DFT results

Calculations on holes in kaolinite Al2Si2O5(OH)4 with r²SCAN + SOC (remark: The holes are so heavy that they may hop rather than move in bands, which the calculation assumes) yield a Seebeck coefficient at 600 K (doping 1e+18 per cm³) of 817 μV/K, a Seebeck coefficient at 600 K (doping 1e+19 per cm³) of 618 μV/K, a Seebeck coefficient at 600 K (doping 1e+20 per cm³) of 420 μV/K and a Seebeck coefficient at 600 K (doping 1e+21 per cm³) of 220 μV/K. With HSE06 + SOC, we obtain for holes in Na(CH4ON2)Cl·H2O (space group C2, No. 5) (remark: The holes are so heavy that they may hop rather than move in bands, which the calculation assumes) a Seebeck coefficient at 600 K (doping 1e+18 per cm³) of 794 μV/K, a Seebeck coefficient at 600 K (doping 1e+19 per cm³) of 595 μV/K, a Seebeck coefficient at 600 K (doping 1e+20 per cm³) of 397 μV/K and a Seebeck coefficient at 600 K (doping 1e+21 per cm³) of 198 μV/K.